Computed values

At the transition-state theory on PBE0-D3(BJ) level, the gas-phase reaction SiMe3(OMe) + H2O → SiMe3(OH) + MeOH (remark: not checked against measurements; the barrier from the reactants' complex may be much higher) shows a log10 k<sub>eff</sub> (s⁻¹) per molecule at 100 Pa co-reactant pressure and 200 °C of -11.3, a log10 k<sub>eff</sub> (s⁻¹) per molecule at 100 Pa co-reactant pressure and 300 °C of -9.0 and a log10 k<sub>eff</sub> (s⁻¹) per molecule at 100 Pa co-reactant pressure and 400 °C of -7.4.

According to HSE06 on r²SCAN geometries, an O atom (bonded to 2 In and 1 Ga; 2.53 Å from the defect) at an O vacancy holding one H (charge -1; as H on metal; the missing O was bonded to 1 In and 2 Ga; nearest metals Ga at 1.6 Å, In at 2.1 Å, Ga at 2.5 Å, Zn at 3.4 Å and In at 3.5 Å) in underdense amorphous InGaZnO<sub>4</sub> of density 5.53 g/cm³ (remark: such values missed their lab check; a learned potential made the glass; metals trap two of the electrons, and in HSE06 such forms are almost never as stable as charge +1; includes a lasting rearrangement of the glass) has a ¹⁷O QCC (C_Q) of 4.06 MHz.

According to HSE06 on r²SCAN geometries, a Zn atom (bonded to 3 O; to 4 O without the defect; 1.67 Å from the defect) at an O vacancy (charge 0; the missing O was bonded to 1 Ga and 2 Zn; nearest metals Ga at 1.6 Å, Zn at 1.7 Å, Zn at 1.7 Å, Zn at 3.0 Å and Zn at 3.2 Å) in amorphous In-Ga-Zn oxide (In:Ga:Zn = 5:1:3) (remark: such values missed their lab check; a learned potential made the glass) has an electric quadrupole interaction constant C_Q(⁶⁷Zn) of -14.0 MHz.

According to ωB97M-V//ωB97X-D3(BJ), the gas-phase ion-pair formation e⁻ + CH2OMe → OCH3⁺ (rearranged) + CH2⁻ + e⁻ (parent molecule: methoxymethyl radical) (remark: not checked against measurements) has a minimum energy thermochemically required for the reaction at 0 K of 10.67 eV.

At the RPBE level, Si substituting for Al at the Σ5 (210)[001] symmetric tilt grain boundary in CsCl-type RuAl (0.84 solute atoms per nm²) (remark: not checked against measurements) shows a lowest segregation energy relative to the same kind of site in bulk RuAl (negative if bound) of -0.37 eV.

According to r²SCAN+rVV10, the reaction Ru(dmbd)(CO)3 → Ru(CO)3* + dmbd* (Ru(dmbd)(CO)3 = tricarbonyl(2,3-dimethylbutadiene)ruthenium) at a full inhibitor layer of 3-hexyne (bound by hexyne → C6H9* + ½ H2; 2.7 per nm²), less one molecule per cell, on clean Cu(111) surface (lateral cell area: 1.48 nm²) (remark: not checked against measurements; an unconfirmed saddle; the inhibitors move aside, over an unknown barrier) has an apparent barrier (transition state vs. separated reactants) of 0.26 eV and an activation barrier relative to the adsorbed state of 1.14 eV.

At the DD-r²SCAN level, S on O's site in monoclinic HfO2 (P21/c) (on the O site with 3 Hf neighbours at a mean 2.08 Å, net spin 0 μB at charge +4 and 1 μB at charge +3, in a metastable form at charge +3) (remark: it has rearranged away from the named sites; the same atoms are lower as another defect; one charge is never the lowest (negative U)) shows a trap level E<sub>t</sub> − E<sub>v</sub> (4+/3+) of 2.45 eV and a trap depth E<sub>c</sub> − E<sub>t</sub> (4+/3+) of 4.13 eV.

At the PBEsol (partly with r²SCAN force constants) + T-matrix and Boltzmann transport level, interstitial Zn in diamond cubic Si (Fd-3m) (charge +1, 1 unpaired electron, no free-carrier scattering, 1e20 defects/cm³, 300 K, relaxation-time approximation) (remark: the same calculation in r2SCAN missed its lab check on dopants that give free carriers; leaves out scattering by the defect's spin or reorientation) shows a frequency below which phonons contribute 50% of κ<sub>L</sub> of 1.4 THz and a phonon MFP Λ at κ<sub>cum</sub>/κ<sub>L</sub> = 50% of 1300 nm.

At the LAK on r²SCAN geometries level, an In atom (bonded to 6 O at 2.08 to 2.27 Å) in a-In–Ga–Zn–O with cation ratio In:Ga:Zn = 4:1:1 (quenched sample no. 3, free of defects) (remark: such values missed their lab check, which had only other elements; a learned potential made the glass) shows a C_Q(¹¹⁵In) of 91 MHz.

At the harmonic transition-state theory on optB88-vdW//rev-vdW-DF2 level, Si<sub>3</sub>H<sub>8</sub>* + Cl* → SiH<sub>3</sub>SiH<sub>2</sub>SiH<sub>2</sub>* + HCl* on Si-terminated RhSi(011) (MnP-type, b < a < c) (remark: the same calculation in rev-vdW-DF2 missed its lab check on barriers; only an estimate, as no saddle converged) shows a 200 °C forward rate constant per site at unit coverages, log10(k/s⁻¹) of 2.0, a 300 °C forward rate constant per site at unit coverages, log10(k/s⁻¹) of 4.2, a 400 °C forward rate constant per site at unit coverages, log10(k/s⁻¹) of 5.7 and a log10 of the backward rate constant in site⁻¹ s⁻¹ at 300 °C and unit coverages of 5.2.

According to PBE0-D3(BJ), the gas-phase reaction Co(EtCp)2 → Co(EtCp)(CH3) + cyclo[C(CH2)CHCHCHCH] (remark: not checked against measurements; a ground state's spin is unsure) has a ΔH_298K of reaction of 259.5 kJ mol⁻¹ and an entropy change of the reaction at 298 K and 1 bar of 225 J/(mol K).

At the r²SCAN+rVV10 level, CH occupying one Se site in an unsupported 1T-phase PtSe<sub>2</sub> monolayer (remark: not checked against measurements) shows a formation energy when neutral (from graphite, H2 gas and solid Se) of 3.10 eV.